Simulation summary

Crystal & Space group & System & Theory & Remark & Result \\
\hline
a-In–Ga–Zn–O with cation ratio In:Ga:Zn = 1:2:1 & - & Zn atom (bonded to 4 O; to 5 O without the defect; 2.42 Å from the defect) at an O vacancy (charge +2; the missing O was bonded to 1 In, 2 Ga and 1 Zn; nearest metals In at 2.2 Å, Ga at 2.3 Å, Ga at 2.3 Å, Zn at 2.4 Å and Ga at 3.2 Å) & LAK on r2SCAN geometries & such values missed their lab check; a learned potential made the glass; includes a lasting rearrangement of the glass & quadrupole coupling C_Q of ⁶⁷Zn -23.5 MHz \\
trinickel silicide & Pm$\bar{3}$m & Cr diffusing interstitially & optB86b-vdW on r2SCAN geometries & not checked against measurements & migration barrier (within the (001) plane) 0.60 eV; migration barrier (in all three dimensions) 1.34 eV; solution energy at the highest saddle (against bulk Cr) 4.71 eV; energy of the true interstitial above the lowest form, where it takes a host atom's site 0.49 eV; migration barrier as a true interstitial, never resting on a host atom's site 0.75 eV \\